First-principles data

1. a-Hf18.18Si18.18N18.18O45.45, hafnium-on-silicon antisite defect (HfSi), averaged over sites: r2SCAN meta-GGA (remark: the same calculation in HSE06 failed its lab check in oxides; a learned potential made the glass) (+1/0) donor level above the valence band 0.13 eV, (0/−1) acceptor level above the valence band 3.13 eV
2. a-Al28.57Mg14.29O57.14, boron substituting for aluminum (BAl), averaged over sites: r2SCAN meta-GGA (remark: the same calculation in HSE06 failed its lab check; a learned potential made the glass) (+1/0) donor level above the valence band -0.02 eV, (0/−1) acceptor level above the valence band 4.55 eV
3. a-Al40O60, bromine in an interstitial position (Br_{i}), averaged over sites: r2SCAN meta-GGA (remark: the same calculation in HSE06 failed its lab check; a learned potential made the glass) (+1/0) donor level above the valence band 1.22 eV, (0/−1) acceptor level above the valence band 0.71 eV, (+1/−1) transition level above the valence band 0.96 eV
4. a-Hf16.67Si16.67O66.67, zirconium substituting for silicon (ZrSi), averaged over sites: HSE06 hybrid DFT (remark: this method failed its lab check; a learned potential made the glass; the carrier often lies away from the defect) (0/−1) acceptor level above the valence band 5.39 eV, (0/−1) acceptor level below the conduction band 0.55 eV
5. a-La18.18Si18.18O63.64, phosphorus substituting for lanthanum (PLa), averaged over sites: HSE06 hybrid DFT (remark: this method failed its lab check; a learned potential made the glass) (+2/0) transition level above the valence band 3.16 eV, (+2/0) transition level below the conduction band 2.67 eV
6. amorphous InGaZnO4, C on O's site, mean over sites: r2SCAN meta-GGA (remark: the same calculation in HSE06 failed its lab check; a learned potential made the glass) (0/−2) transition level above the valence band 1.92 eV
7. a-Ta28.57O71.43, aluminum substituting for tantalum (AlTa), averaged over sites: r2SCAN meta-GGA (remark: the same calculation in HSE06 failed its lab check; a learned potential made the glass) (0/−1) acceptor level above the valence band 1.16 eV, (−1/−2) double acceptor level above the valence band 0.58 eV, (0/−2) transition level above the valence band 0.87 eV
8. amorphous LaAlO3, Zn on Al's site, mean over sites: HSE06 hybrid DFT (remark: this method failed its lab check; a learned potential made the glass) (0/−1) acceptor level above the valence band 0.99 eV, (0/−1) acceptor level below the conduction band 4.28 eV
9. a-Si33.33O66.67, magnesium substituting for silicon (MgSi), averaged over sites: r2SCAN meta-GGA (remark: the same calculation in HSE06 failed its lab check; a learned potential made the glass) (0/−1) acceptor level above the valence band 1.88 eV, (−1/−2) double acceptor level above the valence band 3.04 eV
10. a-Zr33.33O66.67, tungsten substituting for zirconium (WZr), averaged over sites: HSE06 hybrid DFT (remark: this method failed its lab check; a learned potential made the glass) (+2/+1) double donor level above the valence band 3.00 eV, (+2/+1) double donor level below the conduction band 2.20 eV, (+1/0) donor level above the valence band 3.64 eV, (+1/0) donor level below the conduction band 1.57 eV, (0/−1) acceptor level above the valence band 4.24 eV, (0/−1) acceptor level below the conduction band 0.97 eV
11. a-W25O75, niobium substituting for tungsten (NbW), averaged over sites: r2SCAN meta-GGA (remark: the same calculation in HSE06 failed its lab check; a learned potential made the glass) (0/−1) acceptor level above the valence band 0.48 eV, (−1/−2) double acceptor level above the valence band 2.69 eV, (−2/−3) triple acceptor level above the valence band 2.89 eV, (−1/−3) transition level above the valence band 2.79 eV
12. amorphous Al2SiO5, As on Al's site, mean over sites: r2SCAN meta-GGA (remark: the same calculation in HSE06 failed its lab check; a learned potential made the glass) (+2/+1) double donor level above the valence band 1.36 eV, (+1/0) donor level above the valence band 0.82 eV, (0/−1) acceptor level above the valence band 3.72 eV, (+2/0) transition level above the valence band 1.09 eV
13. amorphous HfO2, interstitial Na, mean over sites: HSE06 hybrid DFT (remark: this method failed its lab check; a learned potential made the glass; the carrier often lies away from the defect) (+1/0) donor level above the valence band 4.79 eV, (+1/0) donor level below the conduction band 0.83 eV
14. a-Zr16.67Si16.67O66.67, nitrogen in an interstitial position (N_{i}), averaged over sites: HSE06 hybrid DFT (remark: this method failed its lab check; a learned potential made the glass) (−2/−3) triple acceptor level above the valence band 3.11 eV, (−2/−3) triple acceptor level below the conduction band 2.46 eV, (+1/−1) transition level above the valence band 2.68 eV, (+1/−1) transition level below the conduction band 2.89 eV, (−1/−3) transition level above the valence band 3.54 eV, (−1/−3) transition level below the conduction band 2.03 eV
15. amorphous Ga2O3, S on Ga's site, mean over sites: HSE06 hybrid DFT (remark: this method failed its lab check; a learned potential made the glass; often metastable) (+3/+2) triple donor level above the valence band 3.75 eV, (+3/+2) triple donor level below the conduction band 0.00 eV, (+1/0) donor level above the valence band 3.82 eV, (+1/0) donor level below the conduction band -0.07 eV
16. amorphous AlN, holes trapped by the film itself, mean over sites: HSE06 hybrid DFT (remark: this method failed its lab check in oxides; a learned potential made the glass) (+2/+1) double donor level above the valence band 0.52 eV, (+2/+1) double donor level below the conduction band 2.99 eV, (+1/0) donor level above the valence band 0.60 eV, (+1/0) donor level below the conduction band 2.92 eV, (+2/0) transition level above the valence band 0.56 eV, (+2/0) transition level below the conduction band 2.95 eV